Relaxed structures from a DFT study of O3 adsorbed on Ir(111) precovered with 1.9 (EtCp) per nm²

They can include metastable forms and reference structures, such as a clean host or a free molecule. Learned potentials proposed many of the starting structures, and made any amorphous part.

A slab (C21H27Ir150O3), relaxed in rev-vdW-DF2 with the first 100 atoms held:
201
Lattice="13.643 0 0 -6.8215 11.8152 0 0 0 32.5" pbc="T T F"
Ir 1.364 0.788 6
Ir 4.093 0.788 6
Ir 6.821 0.788 6
Ir 9.55 0.788 6
Ir 12.279 0.788 6
Ir 0 3.151 6
Ir 2.729 3.151 6
Ir 5.457 3.151 6
Ir 8.186 3.151 6
Ir 10.914 3.151 6
Ir -1.364 5.514 6
Ir 1.364 5.514 6
Ir 4.093 5.514 6
Ir 6.822 5.514 6
Ir 9.55 5.514 6
Ir -2.729 7.877 6
Ir 0 7.877 6
Ir 2.729 7.877 6
Ir 5.457 7.877 6
Ir 8.186 7.877 6
Ir -4.093 10.24 6
Ir -1.364 10.24 6
Ir 1.364 10.24 6
Ir 4.093 10.24 6
Ir 6.822 10.24 6
Ir 0 0 8.228
Ir 2.729 0 8.228
Ir 5.457 0 8.228
Ir 8.186 0 8.228
Ir 10.914 0 8.228
Ir -1.364 2.363 8.228
Ir 1.364 2.363 8.228
Ir 4.093 2.363 8.228
Ir 6.822 2.363 8.228
Ir 9.55 2.363 8.228
Ir -2.729 4.726 8.228
Ir 0 4.726 8.228
Ir 2.729 4.726 8.228
Ir 5.457 4.726 8.228
Ir 8.186 4.726 8.228
Ir -4.093 7.089 8.228
Ir -1.364 7.089 8.228
Ir 1.364 7.089 8.228
Ir 4.093 7.089 8.228
Ir 6.821 7.089 8.228
Ir -5.457 9.452 8.228
Ir -2.729 9.452 8.228
Ir 0 9.452 8.228
Ir 2.729 9.452 8.228
Ir 5.457 9.452 8.228
Ir 0 1.575 10.456
Ir 2.729 1.575 10.456
Ir 5.457 1.575 10.456
Ir 8.186 1.575 10.456
Ir 10.914 1.575 10.456
Ir -1.364 3.938 10.456
Ir 1.364 3.938 10.456
Ir 4.093 3.938 10.456
Ir 6.822 3.938 10.456
Ir 9.55 3.938 10.456
Ir -2.729 6.301 10.456
Ir 0 6.301 10.456
Ir 2.729 6.301 10.456
Ir 5.457 6.301 10.456
Ir 8.186 6.301 10.456
Ir -4.093 8.665 10.456
Ir -1.364 8.665 10.456
Ir 1.364 8.665 10.456
Ir 4.093 8.665 10.456
Ir 6.821 8.665 10.456
Ir -5.457 11.027 10.456
Ir -2.729 11.027 10.456
Ir 0 11.027 10.456
Ir 2.729 11.027 10.456
Ir 5.457 11.027 10.456
Ir 1.364 0.788 12.684
Ir 4.093 0.788 12.684
Ir 6.821 0.788 12.684
Ir 9.55 0.788 12.684
Ir 12.279 0.788 12.684
Ir 0 3.151 12.684
Ir 2.729 3.151 12.684
Ir 5.457 3.151 12.684
Ir 8.186 3.151 12.684
Ir 10.914 3.151 12.684
Ir -1.364 5.514 12.684
Ir 1.364 5.514 12.684
Ir 4.093 5.514 12.684
Ir 6.822 5.514 12.684
Ir 9.55 5.514 12.684
Ir -2.729 7.877 12.684
Ir 0 7.877 12.684
Ir 2.729 7.877 12.684
Ir 5.457 7.877 12.684
Ir 8.186 7.877 12.684
Ir -4.093 10.24 12.684
Ir -1.364 10.24 12.684
Ir 1.364 10.24 12.684
Ir 4.093 10.24 12.684
Ir 6.822 10.24 12.684
Ir 0.004 0 14.9
Ir 2.732 0.003 14.913
Ir 8.189 0.009 14.905
Ir 10.919 0.02 14.921
Ir 1.381 2.359 14.914
Ir 4.083 2.358 14.913
Ir 6.825 2.359 14.907
Ir 9.555 2.363 14.917
Ir 12.267 2.353 14.909
Ir 0.001 4.722 14.893
Ir 2.737 4.735 14.898
Ir 5.457 4.737 14.905
Ir 8.196 4.723 14.901
Ir 10.902 4.711 14.9
Ir -1.364 7.09 14.892
Ir 1.382 7.079 14.908
Ir 4.097 7.085 14.916
Ir 6.803 7.075 14.917
Ir 9.548 7.088 14.889
Ir 2.737 9.449 14.904
Ir 5.453 9.448 14.905
Ir -5.456 9.462 14.902
Ir -2.726 9.476 14.912
Ir 0.004 9.456 14.891
Ir -1.377 11.811 14.901
Ir 5.481 1.586 17.048
Ir 4.098 3.929 17.045
Ir 6.811 3.946 17.047
Ir -1.335 3.961 17.047
Ir -0.015 1.585 17.051
Ir 1.341 3.95 17.064
Ir -2.725 6.322 17.07
Ir -0.02 6.295 17.074
Ir 8.204 6.312 17.066
Ir -4.087 8.631 17.052
Ir -1.35 8.655 17.072
Ir 1.335 8.679 17.053
Ir 6.843 8.677 17.058
Ir 0.007 11.011 17.07
Ir 2.72 11.003 17.06
Ir 5.468 11.026 17.073
Ir 8.17 1.552 17.165
Ir 9.542 3.967 17.249
Ir 4.099 8.686 17.159
Ir -5.468 11.011 17.152
Ir 2.721 1.601 17.261
Ir 10.933 1.553 17.316
Ir 2.695 6.301 17.256
Ir 5.484 6.308 17.299
Ir -2.713 10.996 17.313
C 8.698 1.872 19.205
C 4.09 8.075 19.206
C -4.969 11.326 19.198
C 4.183 0.026 19.338
C 2.029 0.994 19.259
C 3.431 1.31 19.307
C 11.014 2.447 19.328
C 8.841 3.359 19.257
C 10.233 3.712 19.298
C 3.297 5.818 19.306
C 4.785 5.792 19.322
C 5.271 7.148 19.331
C 2.886 7.194 19.268
C 10.1 1.333 19.358
C -3.583 10.753 19.351
H -1.423 8.84 19.515
H 5.428 11.153 19.508
H 8.044 3.999 19.641
H -3.962 8.652 19.589
H 1.247 1.647 19.653
H 3.841 2.221 19.746
H 10.624 4.636 19.726
H 2.701 5.014 19.74
H 1.935 7.553 19.665
H 6.843 8.563 19.691
H 2.926 11.058 19.707
H 12.013 2.42 19.765
H 5.333 4.958 19.766
H -5.745 10.893 19.844
H -1.643 11.781 19.781
H 7.934 1.423 19.853
H 7.331 6.876 19.874
H 4.088 8.958 19.856
C 6.506 7.58 20.081
C -3.423 9.464 20.124
C 10.308 0.079 20.174
C -2.004 9.023 20.443
C 4.926 11.484 20.444
H 12.338 0.498 20.862
H -2.011 8.083 21.013
H -1.459 9.776 21.032
H 9.804 0.258 21.145
H -3.982 9.609 21.071
H 4.955 10.661 21.171
C 6.247 7.672 21.591
H 5.431 8.368 21.832
H 5.975 6.687 22.002
H 7.151 8.018 22.114
O 3.396 9.412 23.009
O 3.366 9.579 24.31
O 4.096 10.532 24.794

A slab (C21H27Ir150O3), relaxed in rev-vdW-DF2 with the first 100 atoms held:
201
Lattice="13.643 0 0 -6.8215 11.8152 0 0 0 32.5" pbc="T T F"
Ir 1.364 0.788 6
Ir 4.093 0.788 6
Ir 6.821 0.788 6
Ir 9.55 0.788 6
Ir 12.279 0.788 6
Ir 0 3.151 6
Ir 2.729 3.151 6
Ir 5.457 3.151 6
Ir 8.186 3.151 6
Ir 10.914 3.151 6
Ir -1.364 5.514 6
Ir 1.364 5.514 6
Ir 4.093 5.514 6
Ir 6.822 5.514 6
Ir 9.55 5.514 6
Ir -2.729 7.877 6
Ir 0 7.877 6
Ir 2.729 7.877 6
Ir 5.457 7.877 6
Ir 8.186 7.877 6
Ir -4.093 10.24 6
Ir -1.364 10.24 6
Ir 1.364 10.24 6
Ir 4.093 10.24 6
Ir 6.822 10.24 6
Ir 0 0 8.228
Ir 2.729 0 8.228
Ir 5.457 0 8.228
Ir 8.186 0 8.228
Ir 10.914 0 8.228
Ir -1.364 2.363 8.228
Ir 1.364 2.363 8.228
Ir 4.093 2.363 8.228
Ir 6.822 2.363 8.228
Ir 9.55 2.363 8.228
Ir -2.729 4.726 8.228
Ir 0 4.726 8.228
Ir 2.729 4.726 8.228
Ir 5.457 4.726 8.228
Ir 8.186 4.726 8.228
Ir -4.093 7.089 8.228
Ir -1.364 7.089 8.228
Ir 1.364 7.089 8.228
Ir 4.093 7.089 8.228
Ir 6.821 7.089 8.228
Ir -5.457 9.452 8.228
Ir -2.729 9.452 8.228
Ir 0 9.452 8.228
Ir 2.729 9.452 8.228
Ir 5.457 9.452 8.228
Ir 0 1.575 10.456
Ir 2.729 1.575 10.456
Ir 5.457 1.575 10.456
Ir 8.186 1.575 10.456
Ir 10.914 1.575 10.456
Ir -1.364 3.938 10.456
Ir 1.364 3.938 10.456
Ir 4.093 3.938 10.456
Ir 6.822 3.938 10.456
Ir 9.55 3.938 10.456
Ir -2.729 6.301 10.456
Ir 0 6.301 10.456
Ir 2.729 6.301 10.456
Ir 5.457 6.301 10.456
Ir 8.186 6.301 10.456
Ir -4.093 8.665 10.456
Ir -1.364 8.665 10.456
Ir 1.364 8.665 10.456
Ir 4.093 8.665 10.456
Ir 6.821 8.665 10.456
Ir -5.457 11.027 10.456
Ir -2.729 11.027 10.456
Ir 0 11.027 10.456
Ir 2.729 11.027 10.456
Ir 5.457 11.027 10.456
Ir 1.364 0.788 12.684
Ir 4.093 0.788 12.684
Ir 6.821 0.788 12.684
Ir 9.55 0.788 12.684
Ir 12.279 0.788 12.684
Ir 0 3.151 12.684
Ir 2.729 3.151 12.684
Ir 5.457 3.151 12.684
Ir 8.186 3.151 12.684
Ir 10.914 3.151 12.684
Ir -1.364 5.514 12.684
Ir 1.364 5.514 12.684
Ir 4.093 5.514 12.684
Ir 6.822 5.514 12.684
Ir 9.55 5.514 12.684
Ir -2.729 7.877 12.684
Ir 0 7.877 12.684
Ir 2.729 7.877 12.684
Ir 5.457 7.877 12.684
Ir 8.186 7.877 12.684
Ir -4.093 10.24 12.684
Ir -1.364 10.24 12.684
Ir 1.364 10.24 12.684
Ir 4.093 10.24 12.684
Ir 6.822 10.24 12.684
Ir 0.005 0 14.901
Ir 2.732 0.003 14.913
Ir 8.19 0.01 14.905
Ir 10.918 0.02 14.922
Ir 1.381 2.359 14.914
Ir 4.083 2.358 14.913
Ir 6.826 2.359 14.907
Ir 9.555 2.363 14.916
Ir 12.267 2.353 14.909
Ir 0.001 4.722 14.893
Ir 2.737 4.735 14.898
Ir 5.458 4.737 14.904
Ir 8.196 4.722 14.902
Ir 10.902 4.711 14.9
Ir -1.364 7.091 14.892
Ir 1.381 7.079 14.908
Ir 4.097 7.085 14.914
Ir 6.803 7.075 14.918
Ir 9.548 7.088 14.889
Ir 2.737 9.449 14.904
Ir 5.454 9.448 14.904
Ir -5.456 9.463 14.902
Ir -2.726 9.477 14.913
Ir 0.004 9.457 14.891
Ir -1.377 11.811 14.901
Ir 5.48 1.586 17.049
Ir 4.099 3.93 17.045
Ir 6.811 3.945 17.046
Ir -1.336 3.96 17.048
Ir -0.015 1.585 17.052
Ir 1.341 3.95 17.063
Ir -2.725 6.323 17.07
Ir -0.021 6.294 17.074
Ir 8.205 6.311 17.065
Ir -4.088 8.632 17.052
Ir -1.35 8.656 17.072
Ir 1.334 8.68 17.053
Ir 6.843 8.678 17.057
Ir 0.006 11.011 17.071
Ir 2.72 11.003 17.06
Ir 5.468 11.025 17.072
Ir 8.171 1.552 17.166
Ir 4.1 8.685 17.157
Ir -5.468 11.012 17.154
Ir 2.72 1.602 17.262
Ir 10.934 1.553 17.319
Ir 9.542 3.967 17.25
Ir 2.694 6.301 17.255
Ir 5.485 6.308 17.301
Ir -2.715 10.996 17.316
C 8.701 1.875 19.206
C 4.09 8.07 19.201
C -4.971 11.329 19.2
C 4.181 0.028 19.341
C 2.026 0.997 19.263
C 3.428 1.313 19.31
C 11.018 2.45 19.335
C 8.843 3.362 19.259
C 10.235 3.714 19.301
C 3.293 5.812 19.304
C 4.78 5.784 19.321
C 5.27 7.14 19.329
C 2.884 7.189 19.264
C 10.103 1.337 19.362
C -3.585 10.755 19.354
H -1.42 8.858 19.529
H 5.46 11.236 19.515
H 8.047 4.001 19.643
H -3.962 8.653 19.592
H 1.247 1.649 19.663
H 10.626 4.637 19.731
H 2.694 5.011 19.739
H 1.93 7.549 19.655
H 6.848 8.549 19.694
H 2.938 11.062 19.704
H 3.839 2.222 19.75
H 12.011 2.421 19.783
H 5.327 4.95 19.766
H 4.089 8.956 19.847
H -5.747 10.899 19.848
H -1.646 11.784 19.785
H 7.937 1.426 19.857
H 7.324 6.86 19.889
C 6.502 7.57 20.085
C -3.427 9.468 20.128
C 10.311 0.084 20.179
C -2.008 9.029 20.453
C 4.933 11.506 20.456
H 12.308 0.504 20.948
H -2.015 8.085 21.016
H 9.802 0.27 21.145
H -3.99 9.613 21.072
H -1.474 9.782 21.053
H 4.973 10.638 21.13
C 6.232 7.67 21.592
H 5.425 8.383 21.815
H 5.94 6.693 22.005
H 7.134 8.007 22.124
O 11.5 1.32 23.496
O -0.227 2.354 23.927
O 12.313 1.835 24.376

A slab (C21H27Ir150O3), relaxed in rev-vdW-DF2 with the first 100 atoms held:
201
Lattice="13.643 0 0 -6.8215 11.8152 0 0 0 30" pbc="T T F"
Ir 1.364 0.788 6
Ir 4.093 0.788 6
Ir 6.821 0.788 6
Ir 9.55 0.788 6
Ir 12.279 0.788 6
Ir 0 3.151 6
Ir 2.729 3.151 6
Ir 5.457 3.151 6
Ir 8.186 3.151 6
Ir 10.914 3.151 6
Ir -1.364 5.514 6
Ir 1.364 5.514 6
Ir 4.093 5.514 6
Ir 6.822 5.514 6
Ir 9.55 5.514 6
Ir -2.729 7.877 6
Ir 0 7.877 6
Ir 2.729 7.877 6
Ir 5.457 7.877 6
Ir 8.186 7.877 6
Ir -4.093 10.24 6
Ir -1.364 10.24 6
Ir 1.364 10.24 6
Ir 4.093 10.24 6
Ir 6.822 10.24 6
Ir 0 0 8.228
Ir 2.729 0 8.228
Ir 5.457 0 8.228
Ir 8.186 0 8.228
Ir 10.914 0 8.228
Ir -1.364 2.363 8.228
Ir 1.364 2.363 8.228
Ir 4.093 2.363 8.228
Ir 6.822 2.363 8.228
Ir 9.55 2.363 8.228
Ir -2.729 4.726 8.228
Ir 0 4.726 8.228
Ir 2.729 4.726 8.228
Ir 5.457 4.726 8.228
Ir 8.186 4.726 8.228
Ir -4.093 7.089 8.228
Ir -1.364 7.089 8.228
Ir 1.364 7.089 8.228
Ir 4.093 7.089 8.228
Ir 6.821 7.089 8.228
Ir -5.457 9.452 8.228
Ir -2.729 9.452 8.228
Ir 0 9.452 8.228
Ir 2.729 9.452 8.228
Ir 5.457 9.452 8.228
Ir 0 1.575 10.456
Ir 2.729 1.575 10.456
Ir 5.457 1.575 10.456
Ir 8.186 1.575 10.456
Ir 10.914 1.575 10.456
Ir -1.364 3.938 10.456
Ir 1.364 3.938 10.456
Ir 4.093 3.938 10.456
Ir 6.822 3.938 10.456
Ir 9.55 3.938 10.456
Ir -2.729 6.301 10.456
Ir 0 6.301 10.456
Ir 2.729 6.301 10.456
Ir 5.457 6.301 10.456
Ir 8.186 6.301 10.456
Ir -4.093 8.665 10.456
Ir -1.364 8.665 10.456
Ir 1.364 8.665 10.456
Ir 4.093 8.665 10.456
Ir 6.821 8.665 10.456
Ir -5.457 11.027 10.456
Ir -2.729 11.027 10.456
Ir 0 11.027 10.456
Ir 2.729 11.027 10.456
Ir 5.457 11.027 10.456
Ir 1.364 0.788 12.684
Ir 4.093 0.788 12.684
Ir 6.821 0.788 12.684
Ir 9.55 0.788 12.684
Ir 12.279 0.788 12.684
Ir 0 3.151 12.684
Ir 2.729 3.151 12.684
Ir 5.457 3.151 12.684
Ir 8.186 3.151 12.684
Ir 10.914 3.151 12.684
Ir -1.364 5.514 12.684
Ir 1.364 5.514 12.684
Ir 4.093 5.514 12.684
Ir 6.822 5.514 12.684
Ir 9.55 5.514 12.684
Ir -2.729 7.877 12.684
Ir 0 7.877 12.684
Ir 2.729 7.877 12.684
Ir 5.457 7.877 12.684
Ir 8.186 7.877 12.684
Ir -4.093 10.24 12.684
Ir -1.364 10.24 12.684
Ir 1.364 10.24 12.684
Ir 4.093 10.24 12.684
Ir 6.822 10.24 12.684
Ir 0.004 0 14.899
Ir 2.732 0.003 14.914
Ir 8.19 0.009 14.904
Ir 10.918 0.02 14.921
Ir 1.38 2.359 14.913
Ir 4.084 2.358 14.911
Ir 6.825 2.36 14.907
Ir 9.554 2.363 14.916
Ir 12.267 2.353 14.909
Ir 0.001 4.722 14.893
Ir 2.737 4.735 14.898
Ir 5.457 4.737 14.904
Ir 8.196 4.723 14.901
Ir 10.902 4.711 14.899
Ir -1.364 7.09 14.893
Ir 1.382 7.079 14.908
Ir 4.097 7.084 14.916
Ir 6.803 7.075 14.917
Ir 9.548 7.089 14.89
Ir 2.737 9.449 14.903
Ir 5.453 9.448 14.904
Ir -5.457 9.461 14.901
Ir -2.726 9.475 14.911
Ir 0.004 9.457 14.89
Ir -1.376 11.811 14.9
Ir 5.48 1.586 17.049
Ir 4.098 3.927 17.045
Ir 6.811 3.947 17.046
Ir -1.335 3.96 17.047
Ir -0.014 1.585 17.052
Ir 1.342 3.948 17.064
Ir -2.724 6.322 17.069
Ir -0.02 6.294 17.074
Ir 8.203 6.312 17.066
Ir -4.086 8.631 17.054
Ir -1.35 8.656 17.071
Ir 1.334 8.68 17.053
Ir 6.842 8.678 17.058
Ir -5.47 11.011 17.148
Ir 0.006 11.011 17.07
Ir 2.72 11.003 17.059
Ir 5.468 11.026 17.072
Ir 8.169 1.553 17.162
Ir 9.542 3.969 17.247
Ir 4.099 8.685 17.157
Ir 2.722 1.599 17.254
Ir 10.932 1.553 17.317
Ir 2.695 6.3 17.254
Ir 5.485 6.308 17.298
Ir -2.714 11 17.297
C 8.695 1.88 19.201
C 4.09 8.069 19.201
C -4.979 11.32 19.195
C 4.172 0.005 19.338
C 2.026 0.985 19.26
C 3.427 1.293 19.307
C 11.013 2.45 19.328
C 8.841 3.366 19.255
C 10.233 3.716 19.297
C 3.299 5.81 19.302
C 4.786 5.785 19.317
C 5.273 7.143 19.328
C 2.886 7.186 19.263
C 10.095 1.338 19.352
C -3.6 10.741 19.351
H -3.97 8.63 19.524
H -1.417 8.867 19.52
H 5.438 11.202 19.509
H 8.045 4.008 19.639
H 1.252 1.641 19.66
H 10.626 4.64 19.724
H 2.704 5.004 19.735
H 1.931 7.543 19.654
H 6.829 8.57 19.731
H 2.926 11.061 19.684
H 7.929 1.432 19.849
H 3.838 2.197 19.758
H 12.011 2.419 19.767
H 5.334 4.952 19.762
H 4.091 8.955 19.847
H -5.751 10.887 19.846
H -1.657 11.752 19.786
H 7.333 6.883 19.88
C 6.5 7.574 20.092
C -3.449 9.437 20.09
C 10.299 0.081 20.165
C -2.034 9.005 20.432
C 4.917 11.496 20.446
H 12.315 0.501 20.901
H -2.043 8.044 20.968
H -4.037 9.569 21.019
H 9.779 0.26 21.128
H -1.528 9.747 21.069
H 4.97 10.648 21.141
C 6.224 7.63 21.601
H 5.397 8.315 21.836
H 5.959 6.633 21.986
O 2.446 0.274 22.13
H 7.111 7.991 22.14
O -6.009 10.571 22.236
O -5.563 11.761 22.582
